Calculated properties

- adsorbate-free Ru(0001), O atom (in CO; bonded to C; one of 2 alike) of the adsorbed product of the step Co(C5H5)(CO)* → Co(C5H5)* + CO* (earlier: CoCp(CO)2 dissociates at its bond to CO), surface concentration Γ = 0.99 nm⁻²: RPBE ΔSCF on r2SCAN+rVV10 geometries (remark: not checked against measurements; not fully relaxed in its magnetic state; may be in another magnetic state; the product may have lower forms) core-level O 1s binding-energy shift (relative to O bonded to C in gaseous CoCp(CO)2, after adding the adsorbate-free surface's work function) -2.27 eV
- In-Ga-Zn oxide (amorphous, 1:3:2 metal atomic ratio), O atom (neighbours Ga at 1.82 Å (which has 4 O), Ga at 1.87 Å (5 O), Zn at 2.01 Å (5 O); 3.31 Å from the defect) at an O vacancy (charge +2; the missing O was bonded to 1 In, 1 Ga and 1 Zn; nearest metals In at 2.4 Å, Zn at 2.4 Å, Ga at 3.2 Å, Ga at 3.3 Å and In at 3.4 Å), 1 eV broadening, energies calibrated against the measured ZnO peak: LAK with a full core hole on r2SCAN geometries (remark: not checked against measurements; a learned potential made the glass; includes a lasting rearrangement of the glass) O K-edge XANES peak height (absolute cross section, peak 1 of 3) 0.96 Mb, σ_abs at O K-edge peak 2 of 3 0.89 Mb, photoabsorption cross-section σ at the 3rd of 3 O K-edge peaks 0.79 Mb
- an extra F atom in amorphous Ti37Al27C36, mean over cells, most stable site half filled in equilibrium with ideal F2 gas: PBEsol on rescaled r2SCAN geometries (remark: not checked against measurements; a cell of the glass isn't fully settled; the glass itself settled at a site, which makes this unsure; a site's energy may be too low, if the glass itself settled; a most stable site has a host atom moved to another place, and a lower one may have been missed; a learned potential made the glass) decadic logarithm of the 25 °C gas pressure in bars -114.9, decadic logarithm of the 100 °C gas pressure in bars -90.0, decadic logarithm of the 400 °C gas pressure in bars -46.2
- N at the asymmetric 52.2° grain boundary (3 -4 0)/(2 -11 10) (Σ75) in fcc Cu, lowest arrangement found, 8.34 solute atoms per nm²: r²SCAN (remark: the solute changed the boundary's structure; a lower structure may exist) shortest N–Cu interatomic distance 1.85 Å, average net Bader charge per N solute atom -0.77 e, mean Voronoi cell volume of solute N 10.2 Å3
- interstitial O segregated to the (114)[1-10] STGB of C11b-structured MoSi2, one solute per 0.81 nm² of boundary area: RPBE (remark: not checked against measurements; the fracture surfaces are metastable) Δ(2γ_int) per solute atom in the Rice-Wang model, solute at its most stable site on either fracture surface (negative = embrittling) -1.80 eV
- surface reaction NiI(ads) → Ni(ads) + I(ads) on Ni(111): r2SCAN+rVV10//rev-vdW-DF2 (remark: the same calculation in rev-vdW-DF2 missed its lab check) activation energy from the adsorbed reactant 0.13 eV
- Si adatom on Si-terminated fluorite NiSi2(111), most stable bulk-truncated termination: r²SCAN (remark: not checked against measurements; this ideal face wouldn't be stable in equilibrium) Vineyard effective frequency 43 THz, magnitude of the imaginary barrier frequency 3.4 THz
- OH-covered m-HfO2(-111) with 2.3 nm⁻² on-top and 2.3 nm⁻² bridge-bonded OH, after one-for-one Br-for-OH exchange of 4.6 OH nm⁻², reaction OH(surface) + 1/2 Br2(g) → Br(surface) + 1/2 O2(g) + 1/2 H2(g), periodic surface cell, 1.31 nm² in area: rev-vdW-DF2//r2SCAN+rVV10 (remark: not checked against measurements) mean reaction energy between zero coverage and this coverage 1.74 eV
- zinc-blende GeSi [F-43m], interstitial N, ordered model, charge -1, no free-carrier scattering, 1e20 defects/cm³: HSE06 (partly with r2SCAN force constants) + T-matrix and Boltzmann transport (remark: the same calculation in r2SCAN missed its lab check on dopants that give free carriers; from a small supercell, whose images affect the defect strongly; the real, disordered material conducts heat much less well) ⟨τ_ph-def⁻¹⟩ at 0.5 THz (IFC perturbation only) 0.025 ns⁻¹, ⟨τ_ph-def⁻¹⟩ at 1 THz (IFC perturbation only) 0.46 ns⁻¹, ⟨τ_ph-def⁻¹⟩ at 1.5 THz (IFC perturbation only) 3.5 ns⁻¹, ⟨τ_ph-def⁻¹⟩ at 2 THz (IFC perturbation only) 27 ns⁻¹, ⟨τ_ph-def⁻¹⟩ at 3 THz (IFC perturbation only) 70 ns⁻¹, ⟨τ_ph-def⁻¹⟩ at 4 THz (IFC perturbation only) 57 ns⁻¹
- Ag [Fm-3m, No. 225], Ga_Ag–In_Ag defect pair, 3.06 Å pair in a 108-site cell, parent sites 2.90 Å apart, 4 host atoms common to both first shells: PBEsol on rescaled r2SCAN geometries (remark: the same calculation in r2SCAN missed its lab check on indium's pairs in Cu and Ag) pair binding energy (positive when binding is favorable) -0.101 eV
- the gas-phase dissociative electron attachment e⁻ + SeH(tBu) → Se(tBu) + H⁻: B2GP-PLYP-D3(BJ)//ωB97X-D3(BJ) (remark: not checked against measurements) thermochemical threshold E_th(0 K) 2.63 eV
- an isolated pair of neutral I and Hf atoms, lowest electronic state found, head-on collision, by centre-of-mass energy: scalar-relativistic ωB97M-V (remark: not checked against measurements) minimum interatomic separation R_min in a collision at 300 eV 0.999 Å, minimum interatomic separation R_min in a collision at 1000 eV 0.744 Å, minimum interatomic separation R_min in a collision at 3000 eV 0.548 Å
- the aqueous cleavage of the Si-Br bond of Si(SiH3)3-Br (a cluster model of silicon after a halogen's etch) by water (helped by H3PO4), 3 further explicit waters, etchant at 1 mol/L, associative path: LC-ωPBE-D3(BJ)/SMD//B3LYP-D4 (remark: this method missed its lab check; no saddle was found, so a constrained structure stands in for it) Gibbs free energy of the first transition state (Si-O bond formation) relative to the separated reactants at 25 °C 38.2 kJ/mol
- HfSiO4 [I41/amd], interstitial H, charge -1, C2h symmetry, atom: the defect's H, with 2 Si as neighbours: r²SCAN Si–H–Si bond angle 180 deg
- the reaction Rh(CH2CHCHCH2)Cp(g) + 19/2 O2(g) → Rh(s) + 9 CO2(g) + 9/2 H2(g) + H2O(g): optB88-vdW//rev-vdW-DF2 (remark: this method missed its lab check, putting depositions too far uphill) reaction energy from total electronic energies -39.37 eV, free energy of reaction, ΔG_r, at 200 °C and a partial pressure of 1 bar for each gas -41.88 eV, free energy of reaction, ΔG_r, at 300 °C and a partial pressure of 1 bar for each gas -42.31 eV, free energy of reaction, ΔG_r, at 400 °C and a partial pressure of 1 bar for each gas -42.75 eV
- In-Zn-O in the amorphous phase (In:Zn at. ratio 1:1), In atom (with a share of the trapped electrons; neighbours O at 2.09, 2.15, 2.38 and 2.54 Å; nearest metal Zn at 2.61 Å; 3.06 Å from the defect) at interstitial H (charge -1; as a hydroxyl; nearest metals In at 2.7 Å, In at 2.7 Å, In at 2.9 Å, In at 3.1 Å and Zn at 3.1 Å): LAK ΔSCF on r2SCAN geometries (remark: not checked against measurements; a learned potential made the glass; it may ionize in a larger cell; metals trap two of the electrons, and in HSE06 such forms are almost never as stable as charge +1; includes a lasting rearrangement of the glass; without the cell's charged background, about 0.2 eV higher per unit of positive charge) In 3d core-level binding energy shift relative to the In average in the defect-free film -0.40 eV
- exchange reaction HfF4(g) + Si2H6(g) → HfHF3(g) + SiH3SiH2F(g): PBE0-D3(BJ)//ωB97X-D3(BJ) (remark: not checked against measurements) ΔH_rxn at 298 K 101.0 kJ/mol
- fluorosilicate glass (SiOF) with 7% F (modelled as Si36F8O68), reaction Si-O + H2O → Si-OH + H-O of one molecule with one Si-O bond, lowest found in a search over such bonds: rev-vdW-DF2 on r2SCAN+rVV10 geometries (remark: barely checked against measurements; the glass is a bond-switching model; probably about 0.2 eV too low, to judge by coupled cluster on molecules) E(TS) − E(free molecule) − E(empty glass) 0.40 eV
- In-Zn-O in the amorphous phase (In:Zn at. ratio 1:3), O atom (neighbours Zn at 1.84 Å (which has 3 O), Zn at 1.92 Å (4 O), Zn at 2.01 Å (4 O), Zn at 2.12 Å (5 O); 2.83 Å from the defect) at an O vacancy (charge +2; the missing O was bonded to 2 In and 1 Zn; nearest metals In at 2.3 Å, Zn at 2.3 Å, In at 2.7 Å, Zn at 2.8 Å and Zn at 2.9 Å): LAK ΔSCF on r2SCAN geometries (remark: not checked against measurements; a learned potential made the glass; without the cell's charged background, about 0.2 eV higher per unit of positive charge) O 1s core-level binding energy shift relative to the O average in the defect-free film 0.26 eV
- Ni3Si [Pm-3m, No. 221], randomly distributed substitutional Si on Ni sites, 5.8 defects per 100 lattice sites, i.e. 8% of the Ni sublattice, static lattice, directionally averaged: LDA + Kubo-Greenwood on PBEsol geometries (remark: not checked against measurements; unreliable and perhaps mostly an artifact, as the method gives even the perfect crystal a sizable resistivity; the host has few or slow carriers, so it may be off severalfold) residual electrical resistivity 89.0 μΩ cm, ratio of residual resistivity ρ_0 to defect content 15 μΩ cm per % of sites
- aqueous cleavage of the Si-O bond of Si(CH(CH3)2)(OH)2-OSiH3 (a cluster model of a low-k film or a silane's monolayer) by water, 3 additional explicit water molecules, pure water, associative mechanism: r2SCAN-D4/SMD//B3LYP-D4 (remark: this method missed its lab check; in ωB97M-V/SMD it lies below a neighboring minimum, so is no barrier from that side) Gibbs free energy of the first transition state (Si-O bond formation and 2 H transfers) relative to the separated reactants at 25 °C 88.5 kJ/mol, ΔG_TS2 (Si-O breaking + H transfer, T = 25 °C, relative to the free reactants) 94.3 kJ/mol
- two-atom system of uncharged Cr and La in free space, lowest-energy state found, with respect to the isolated atoms: scalar-relativistic MP2 (remark: not checked against measurements; less sure, as one determinant describes the pair poorly; far from CCSD(T), as second order isn't enough) E_int at R = 1.6 Å 4.277 eV
- a-Si3N4 surface bearing 4.3 NH2 groups and 4.3 NH groups per nm², reaction N-H* + Ru(PhEt)(Et-chd) → N-Ru(Et-chd)(PhEt·H)* (Ru(PhEt)(Et-chd) = (1-ethyl-1,4-cyclohexadiene)(ethylbenzene)ruthenium) at a full inhibitor layer of acetylacetone (enol) (bound by Hacac + NH2* → C5H7O2* + NH3; 3.4 per nm²), 10 Pa gas pressure, 1.16 nm² cell: transition-state theory on optB88-vdW//r2SCAN+rVV10 (remark: not checked against measurements; crowded by its periodic images; from a constrained structure, not a true saddle; its edge-sharing tetrahedra may be unusually reactive; one patch of a glass that a learned potential made; the slab has a lower form; with estimated vibrations) log10 of the forward rate constant from the adsorbed state (s⁻¹) at 250 °C -65.6
- Mn_Ti–V_O pair at a (100)-oriented 180° domain wall of tetragonal PbTiO3, a and b lattice-matched to SrTiO3, defect complex of charge 0 at fractional coordinates (0.5, 0.5, 0.5) and (0.5, 0.5, 0) of the nonpolar parent phase, one per 65 Å² of wall, flat-wall motion imposed: HSE06 on r2SCAN+rVV10 geometries (remark: not checked against measurements; the defect partly reverses its neighbours; the wall slides freely from some places; may not be converged with the cell's length) highest overall energy barrier for domain-wall motion past the defect in the easier direction 0.516 eV, maximum cumulative energy rise as the domain wall passes the defect, harder direction 0.774 eV
- gas-phase reaction MoOBr2 → MoBr2 + O: r2SCAN+rVV10//PBE0-D3(BJ) (remark: not checked against measurements) enthalpy of reaction at 298 K 660.7 kJ/mol
- 4H-SiC, carbon-carbon pair (C_Si–C_i), 4H polytype, charge +1, Cs symmetry, local vibrational mode: the 2nd highest of 7: RPBE at r2SCAN's lattice harmonic vibrational frequency 1119 1/cm
- La,Sc-codoped polar orthorhombic (Pca2_1) Hf0.5Zr0.5O2 with La on 6.25% and Sc on 6.25% of the cation sites and compensating vacancies on 3.12% of the O sites, zero external stress, one Hf14Zr14La2Sc2O62 SQS supercell, one domain, index 1 for the long axis and 3 for the polar axis, pointing along P relative to fluorite: LDA (remark: not checked against measurements; the polar phase is strongly distorted) elastic tensor component C11 333 GPa, elastic tensor component C22 406 GPa, elastic tensor component C33 402 GPa, elastic tensor component C23 144 GPa, elastic tensor component C13 122 GPa, elastic tensor component C12 141 GPa
- a-In2O3: HSE06 on r2SCAN+rVV10 cells (remark: a learned potential made the glass) calculated gap including Urbach-type tail states 2.10 eV
- In-Ga-O in the amorphous phase (In:Ga at. ratio 3:1), O atom (bonded to 3 In and 1 Ga; 2.80 Å from the defect) at an O vacancy holding two H (charge +2; as one H on metal and a hydroxyl; the missing O was bonded to 1 In and 2 Ga; nearest metals In at 1.8 Å, Ga at 1.8 Å, Ga at 2.7 Å, Ga at 2.9 Å and Ga at 3.5 Å): HSE06 on r2SCAN geometries (remark: such values missed their lab check; a learned potential made the glass) ¹⁷O C_Q 3.58 MHz
- gas-phase HOCH2CH2OH fragmenting into HOCHCH2OH and atomic hydrogen, parent molecule: ethylene glycol: CCSD(T)//ωB97X-D3(BJ) (remark: not checked against measurements) bond dissociation energy (BDE) at 0 K 4.02 eV
- gas-phase dissociative electron attachment e⁻ + V(O)Me2 → V(O)Me⁻ + CH3: ωB97M-V//ωB97X-D3(BJ) (remark: not checked against measurements) thermochemical threshold E_th(0 K) 1.27 eV
- Pt(111) with 0.9×10¹⁴ cm⁻² Cl adsorbed on the terrace, etch step *PtCl3 + *Cl → PtCl4(g) (the Pt is an adatom, and takes Cl from the terrace), periodic surface cell, 1.07 nm² in area: rev-vdW-DF2//r2SCAN+rVV10 (remark: not checked against measurements; its electronic state is in doubt; the open-shell product is less sure) effective activation energy E_a,eff (largest uphill climb from any state to a later one, desorption included) 4.20 eV